Simulation summary

PET-MAD-S 1.6 (machine-learned potential) run on aluminum arsenide, -1% (111) biaxial strain finished: energy relative to the unstrained cell = 2.166 meV/atom, mean in-plane stress, positive in tension = -1.568 GPa
SevenNet-0 (machine-learned potential) run on monoclinic barium bismuthate in C2/m, +1.5% (001) biaxial strain finished: energy relative to the unstrained cell = 3.658 meV/atom, mean in-plane stress, positive in tension = 2.230 GPa
PET-OMAD-S (machine-learned potential) run on TiNbSr2O6 in P4/mmm, +1.5% (110) biaxial strain finished: energy relative to the unstrained cell = 5.621 meV/atom, mean in-plane stress, positive in tension = 4.700 GPa
DFT-LDA run on ZnCdSn2O6 in R3, +2.4% uniaxial strain along [0001] finished: energy relative to the unstrained cell = 2.817 meV/atom, uniaxial stress, positive in tension = 3.483 GPa
SevenNet-l3i5 (machine-learned potential) run on Ni2EuAs2 in I4/mmm, +0.8% (001) biaxial strain finished: energy relative to the unstrained cell = 0.630 meV/atom, mean in-plane stress, positive in tension = 0.757 GPa
PET-OMat-S (machine-learned potential) run on SnTiBa2O6 in P4/mmm, -2.25% (001) biaxial strain finished: energy relative to the unstrained cell = 13.66 meV/atom, mean in-plane stress, positive in tension = -7.342 GPa
PBE+D3(BJ) run on ordered MoS1.25Se0.75 in P3m1, +2.4% (0001) biaxial strain finished: energy relative to the unstrained cell = 15.60 meV/atom, mean in-plane stress, positive in tension = 5.685 GPa
CHGNet 0.3.0 (machine-learned potential) run on MoTiN2 in P-6m2, +0.8% (0001) biaxial strain finished: energy relative to the unstrained cell = 1.678 meV/atom, mean in-plane stress, positive in tension = 3.190 GPa
PW91 run on ordered Hf0.25Ti0.75O2 in Cm, -1% (100) biaxial strain finished: energy relative to the unstrained cell = 2.066 meV/atom, mean in-plane stress, positive in tension = -2.596 GPa
PET-MAD-S 1.6 (machine-learned potential) run on ordered K0.5Li0.5NbO3 in C2, +1.6% (001) biaxial strain finished: energy relative to the unstrained cell = 4.752 meV/atom, mean in-plane stress, positive in tension = 3.423 GPa
PET-MAD-S 1.6+D3(BJ) (machine-learned potential) run on orthorhombic lanthanum tantalate, shear strain of +3.6% between the [100] and [010] directions finished: energy relative to the unstrained cell = 3.098 meV/atom, shear stress = 2.025 GPa
MACE-MPA-0 (machine-learned potential) run on breithauptite (NiSb) in P63/mmc, -2% uniaxial strain along [0001] finished: energy relative to the unstrained cell = 3.547 meV/atom, uniaxial stress, positive in tension = -3.279 GPa
SevenNet-0 (machine-learned potential) run on ordered Mg0.125Cd0.5Zn0.375O in Pm, uniaxial strain ∥ [001]: +1.2% finished: energy relative to the unstrained cell = 0.504 meV/atom, uniaxial stress, positive in tension = 0.937 GPa
PET-OMAD-S (machine-learned potential) run on gallium(III) nitride, shear strain of +1.8% between the [0001] and [11-20] directions finished: energy relative to the unstrained cell = 1.029 meV/atom, shear stress = 1.588 GPa
PET-OMat-S (machine-learned potential) run on AgPdMg2 in P4/mmm, +3.6% (110) biaxial strain finished: energy relative to the unstrained cell = 15.78 meV/atom, mean in-plane stress, positive in tension = 3.739 GPa
r²SCAN run on ordered Cd0.1Zn0.9 in Amm2, -1.5% (001) biaxial strain (remark: doubtful) finished: energy relative to the unstrained cell = 1.285 meV/atom